The point defect Nb<sub>Li</sub> in ferroelectric LiO<sub>3</sub>Ta (No. 161) was studied in HSE06, where its closest niobium–oxygen distance, charge state +4 equals 1.91 Å, its distance of the Nb atom from the lattice site, charge +4 equals 0.07 Å, its closest niobium–oxygen distance, charge state +3 equals 1.92 Å, its distance of the Nb atom from the lattice site, charge +3 equals 0.13 Å, its closest niobium–oxygen distance, charge state +2 equals 1.95 Å and its distance of the Nb atom from the lattice site, charge +2 equals 0.33 Å.